Calculated properties

isolated system of one neutral oxygen atom and one neutral strontium atom, lowest-energy electronic solution found, vs. two non-interacting atoms by scalar-relativistic CCSD(T) (remark: not checked against measurements) -> interaction energy at a separation of 0.45 Å 868.7 eV, interaction energy at a separation of 0.5 Å 647.2 eV, interaction energy at a separation of 0.6 Å 377.5 eV, interaction energy at a separation of 0.7 Å 222.0 eV, interaction energy at a separation of 0.8 Å 128.7 eV, interaction energy at a separation of 0.9 Å 74.29 eV
isolated system of one neutral beryllium atom and one neutral bromine atom, lowest-energy electronic solution found, vs. two non-interacting atoms by scalar-relativistic ωB97M-V (remark: not checked against measurements) -> interaction energy at a separation of 0.1 Å 9751.3 eV, interaction energy at a separation of 0.125 Å 6757.1 eV, interaction energy at a separation of 0.15 Å 4884.3 eV, interaction energy at a separation of 0.2 Å 2789.7 eV, interaction energy at a separation of 0.25 Å 1756.6 eV, interaction energy at a separation of 0.3 Å 1195.8 eV
an isolated pair of neutral S atoms, lowest electronic state found, relative to the separate atoms by scalar-relativistic LDA (remark: not checked against measurements) -> interaction energy at a separation of 1.6 Å -3.655 eV, interaction energy at a separation of 1.8 Å -5.700 eV
an isolated pair of neutral Si and Hf atoms, lowest electronic state found, relative to the separate atoms by scalar-relativistic MP2 (remark: not checked against measurements; lacks spin-orbit coupling, which matters here; less sure, as one determinant describes the pair poorly) -> interaction energy at a separation of 1.6 Å 6.869 eV, interaction energy at a separation of 2 Å -1.534 eV, interaction energy at a separation of 2.2 Å -2.600 eV
isolated system of one neutral iodine atom and one neutral rhenium atom, lowest-energy electronic solution found, vs. two non-interacting atoms by scalar-relativistic MP2 (remark: not checked against measurements) -> interaction energy at a separation of 1.1 Å 208.8 eV
isolated system of one neutral zinc atom and one neutral iodine atom, lowest-energy electronic solution found, vs. two non-interacting atoms by scalar-relativistic MP2 (remark: not checked against measurements) -> interaction energy at a separation of 1.3 Å 43.72 eV, interaction energy at a separation of 1.4 Å 28.22 eV, interaction energy at a separation of 1.5 Å 17.99 eV, interaction energy at a separation of 1.6 Å 11.16 eV, interaction energy at a separation of 1.8 Å 3.508 eV, interaction energy at a separation of 2 Å 0.177 eV
isolated system of one neutral phosphorus atom and one neutral cesium atom, lowest-energy electronic solution found, vs. two non-interacting atoms by scalar-relativistic MP2 (remark: not checked against measurements) -> interaction energy at a separation of 1 Å 162.7 eV, interaction energy at a separation of 1.1 Å 113.0 eV, interaction energy at a separation of 1.2 Å 78.14 eV, interaction energy at a separation of 1.3 Å 53.32 eV, interaction energy at a separation of 1.4 Å 35.93 eV, interaction energy at a separation of 1.5 Å 23.97 eV
isolated system of one neutral manganese atom and one neutral gold atom, lowest-energy electronic solution found, vs. two non-interacting atoms by scalar-relativistic r²SCAN (remark: not checked against measurements) -> interaction energy at a separation of 1.3 Å 41.43 eV, interaction energy at a separation of 1.4 Å 26.34 eV, interaction energy at a separation of 1.5 Å 16.63 eV, interaction energy at a separation of 1.6 Å 9.784 eV, interaction energy at a separation of 1.8 Å 2.068 eV, interaction energy at a separation of 2 Å -1.175 eV
isolated system of one neutral chromium atom and one neutral cesium atom, lowest-energy electronic solution found, vs. two non-interacting atoms by scalar-relativistic PBE0 (remark: not checked against measurements) -> interaction energy at a separation of 1.3 Å 51.32 eV, interaction energy at a separation of 1.4 Å 34.80 eV, interaction energy at a separation of 1.5 Å 23.85 eV, interaction energy at a separation of 1.6 Å 16.52 eV, interaction energy at a separation of 1.8 Å 7.859 eV, interaction energy at a separation of 2 Å 3.791 eV
isolated system of one neutral arsenic atom and one neutral technetium atom, lowest-energy electronic solution found, vs. two non-interacting atoms by scalar-relativistic Hartree-Fock (remark: not checked against measurements) -> interaction energy at a separation of 2.2 Å 0.368 eV
isolated system of one neutral oxygen atom and one neutral iridium atom, lowest-energy electronic solution found, vs. two non-interacting atoms by scalar-relativistic LDA (remark: not checked against measurements; lacks spin-orbit coupling, which matters here) -> interaction energy at a separation of 1.4 Å -4.352 eV, interaction energy at a separation of 1.5 Å -6.391 eV
isolated system of one neutral zinc atom and one neutral yttrium atom, lowest-energy electronic solution found, vs. two non-interacting atoms by scalar-relativistic ωB97M-V (remark: not checked against measurements) -> interaction energy at a separation of 0.25 Å 11823.0 eV, interaction energy at a separation of 0.3 Å 7594.8 eV, interaction energy at a separation of 0.35 Å 5089.6 eV, interaction energy at a separation of 0.4 Å 3554.5 eV, interaction energy at a separation of 0.45 Å 2532.2 eV, interaction energy at a separation of 0.5 Å 1852.6 eV
homonuclear pair of neutral barium atoms in isolation, lowest-energy electronic solution found, vs. two non-interacting atoms by scalar-relativistic r²SCAN (remark: not checked against measurements) -> interaction energy at a separation of 2.4 Å 2.700 eV, interaction energy at a separation of 2.6 Å 1.020 eV, interaction energy at a separation of 2.8 Å 0.208 eV, interaction energy at a separation of 3 Å -0.205 eV, interaction energy at a separation of 3.25 Å -0.458 eV
isolated system of one neutral silicon atom and one neutral arsenic atom, lowest-energy electronic solution found, vs. two non-interacting atoms by scalar-relativistic CCSD(T) (remark: not checked against measurements) -> interaction energy at a separation of 0.5 Å 929.6 eV, interaction energy at a separation of 0.6 Å 531.5 eV, interaction energy at a separation of 0.7 Å 303.4 eV, interaction energy at a separation of 0.8 Å 181.5 eV, interaction energy at a separation of 0.9 Å 114.4 eV, interaction energy at a separation of 1 Å 74.72 eV
isolated system of one neutral carbon atom and one neutral strontium atom, lowest-energy electronic solution found, vs. two non-interacting atoms by scalar-relativistic Hartree-Fock (remark: not checked against measurements) -> interaction energy at a separation of 0.9 Å 71.88 eV, interaction energy at a separation of 1 Å 44.34 eV, interaction energy at a separation of 1.1 Å 27.89 eV, interaction energy at a separation of 1.2 Å 18.14 eV, interaction energy at a separation of 1.3 Å 12.30 eV, interaction energy at a separation of 1.4 Å 8.678 eV
isolated system of one neutral helium atom and one neutral sodium atom, lowest-energy electronic solution found, vs. two non-interacting atoms by scalar-relativistic PBE0 (remark: not checked against measurements) -> interaction energy at a separation of 0.6 Å 55.72 eV, interaction energy at a separation of 0.7 Å 37.42 eV, interaction energy at a separation of 0.8 Å 24.54 eV, interaction energy at a separation of 0.9 Å 15.91 eV, interaction energy at a separation of 1 Å 10.28 eV, interaction energy at a separation of 1.1 Å 6.659 eV
an isolated pair of neutral Al and Rb atoms, lowest electronic state found, relative to the separate atoms by scalar-relativistic r²SCAN (remark: not checked against measurements) -> interaction energy at a separation of 1.8 Å 6.361 eV, interaction energy at a separation of 2 Å 3.274 eV, interaction energy at a separation of 2.2 Å 1.575 eV, interaction energy at a separation of 2.4 Å 0.598 eV, interaction energy at a separation of 2.6 Å 0.037 eV, interaction energy at a separation of 2.8 Å -0.263 eV
isolated system of one neutral magnesium atom and one neutral zirconium atom, lowest-energy electronic solution found, vs. two non-interacting atoms by scalar-relativistic PBE0 (remark: not checked against measurements) -> interaction energy at a separation of 0.5 Å 986.0 eV, interaction energy at a separation of 0.6 Å 549.9 eV, interaction energy at a separation of 0.7 Å 325.4 eV, interaction energy at a separation of 0.8 Å 207.2 eV, interaction energy at a separation of 0.9 Å 140.0 eV, interaction energy at a separation of 1 Å 97.37 eV
isolated system of one neutral rhodium atom and one neutral xenon atom, lowest-energy electronic solution found, vs. two non-interacting atoms by scalar-relativistic r²SCAN (remark: not checked against measurements) -> interaction energy at a separation of 0.8 Å 675.2 eV, interaction energy at a separation of 0.9 Å 429.5 eV, interaction energy at a separation of 1 Å 276.2 eV, interaction energy at a separation of 1.1 Å 176.7 eV, interaction energy at a separation of 1.2 Å 113.7 eV, interaction energy at a separation of 1.3 Å 73.88 eV
an isolated pair of neutral S and W atoms, lowest electronic state found, relative to the separate atoms by scalar-relativistic CCSD(T) (remark: not checked against measurements; lacks spin-orbit coupling, which matters here) -> interaction energy at a separation of 0.9 Å 199.7 eV, interaction energy at a separation of 1 Å 124.3 eV, interaction energy at a separation of 1.1 Å 78.89 eV, interaction energy at a separation of 1.2 Å 50.04 eV, interaction energy at a separation of 1.3 Å 30.18 eV, interaction energy at a separation of 1.4 Å 16.94 eV
isolated system of one neutral potassium atom and one neutral cobalt atom, lowest-energy electronic solution found, vs. two non-interacting atoms by scalar-relativistic Hartree-Fock (remark: not checked against measurements) -> interaction energy at a separation of 1.8 Å 5.898 eV, interaction energy at a separation of 2 Å 4.156 eV, interaction energy at a separation of 2.2 Å 3.156 eV, interaction energy at a separation of 2.4 Å 2.120 eV
isolated system of one neutral carbon atom and one neutral niobium atom, lowest-energy electronic solution found, vs. two non-interacting atoms by scalar-relativistic MP2 (remark: not checked against measurements) -> interaction energy at a separation of 0.125 Å 11346.4 eV, interaction energy at a separation of 0.15 Å 8191.3 eV, interaction energy at a separation of 0.2 Å 4795.0 eV, interaction energy at a separation of 0.25 Å 3107.2 eV, interaction energy at a separation of 0.3 Å 2068.8 eV, interaction energy at a separation of 0.35 Å 1412.4 eV
isolated system of one neutral neon atom and one neutral krypton atom, lowest-energy electronic solution found, vs. two non-interacting atoms by scalar-relativistic r²SCAN (remark: this method missed its lab check on noble gases' repulsion below 80 eV) -> interaction energy at a separation of 1 Å 64.75 eV, interaction energy at a separation of 1.1 Å 44.44 eV, interaction energy at a separation of 1.2 Å 31.81 eV, interaction energy at a separation of 1.3 Å 23.32 eV, interaction energy at a separation of 1.4 Å 17.14 eV, interaction energy at a separation of 1.5 Å 12.49 eV
isolated system of one neutral lanthanum atom and one neutral osmium atom, lowest-energy electronic solution found, vs. two non-interacting atoms by scalar-relativistic r²SCAN (remark: not checked against measurements) -> interaction energy at a separation of 0.9 Å 511.1 eV, interaction energy at a separation of 1 Å 313.4 eV
an isolated pair of neutral B and N atoms, lowest electronic state found, relative to the separate atoms by scalar-relativistic CCSD(T) (remark: not checked against measurements; less sure, as one determinant describes the pair poorly) -> interaction energy at a separation of 0.15 Å 1517.9 eV, interaction energy at a separation of 1.1 Å -2.523 eV
an isolated pair of neutral Pd and Tl atoms, lowest electronic state found, relative to the separate atoms by scalar-relativistic PBE0 (remark: not checked against measurements; lacks spin-orbit coupling, which matters here) -> interaction energy at a separation of 1.1 Å 199.2 eV, interaction energy at a separation of 1.2 Å 130.0 eV, interaction energy at a separation of 1.3 Å 85.57 eV, interaction energy at a separation of 1.4 Å 55.66 eV, interaction energy at a separation of 1.5 Å 35.48 eV, interaction energy at a separation of 1.6 Å 22.08 eV
an isolated pair of neutral Sc and Y atoms, lowest electronic state found, relative to the separate atoms by scalar-relativistic ωB97M-V (remark: not checked against measurements) -> interaction energy at a separation of 2 Å 1.319 eV, interaction energy at a separation of 2.2 Å 0.449 eV, interaction energy at a separation of 2.4 Å 0.060 eV
isolated system of one neutral beryllium atom and one neutral zinc atom, lowest-energy electronic solution found, vs. two non-interacting atoms by scalar-relativistic Hartree-Fock (remark: not checked against measurements) -> interaction energy at a separation of 0.8 Å 56.26 eV, interaction energy at a separation of 0.9 Å 36.63 eV, interaction energy at a separation of 1 Å 25.09 eV, interaction energy at a separation of 1.1 Å 17.85 eV, interaction energy at a separation of 1.2 Å 13.05 eV, interaction energy at a separation of 1.3 Å 9.566 eV
isolated system of one neutral chromium atom and one neutral cobalt atom, lowest-energy electronic solution found, vs. two non-interacting atoms by scalar-relativistic ωB97M-V (remark: not checked against measurements) -> interaction energy at a separation of 0.2 Å 11785.6 eV, interaction energy at a separation of 0.25 Å 7142.0 eV, interaction energy at a separation of 0.3 Å 4580.7 eV, interaction energy at a separation of 0.35 Å 3102.5 eV, interaction energy at a separation of 0.4 Å 2199.0 eV, interaction energy at a separation of 0.45 Å 1570.7 eV
isolated system of one neutral boron atom and one neutral fluorine atom, lowest-energy electronic solution found, vs. two non-interacting atoms by scalar-relativistic LDA (remark: not checked against measurements) -> interaction energy at a separation of 0.05 Å 9366.6 eV, interaction energy at a separation of 0.07 Å 6005.3 eV, interaction energy at a separation of 0.1 Å 3610.5 eV, interaction energy at a separation of 0.125 Å 2548.8 eV, interaction energy at a separation of 0.15 Å 1873.5 eV, interaction energy at a separation of 0.2 Å 1098.3 eV
isolated system of one neutral sodium atom and one neutral indium atom, lowest-energy electronic solution found, vs. two non-interacting atoms by scalar-relativistic Hartree-Fock (remark: not checked against measurements) -> interaction energy at a separation of 0.5 Å 1055.1 eV, interaction energy at a separation of 0.6 Å 600.4 eV, interaction energy at a separation of 0.7 Å 365.6 eV, interaction energy at a separation of 0.8 Å 235.7 eV, interaction energy at a separation of 0.9 Å 154.4 eV, interaction energy at a separation of 1 Å 99.04 eV
isolated system of one neutral zirconium atom and one neutral technetium atom, lowest-energy electronic solution found, vs. two non-interacting atoms by scalar-relativistic r²SCAN (remark: not checked against measurements; r2SCAN's free Zr atom has a configuration that isn't the lowest in CCSD(T); r2SCAN's free Tc atom has a configuration that isn't the lowest in CCSD(T)) -> interaction energy at a separation of 1 Å 179.3 eV, interaction energy at a separation of 1.1 Å 105.8 eV, interaction energy at a separation of 1.2 Å 61.52 eV, interaction energy at a separation of 1.3 Å 34.39 eV, interaction energy at a separation of 1.4 Å 17.68 eV, interaction energy at a separation of 1.5 Å 7.502 eV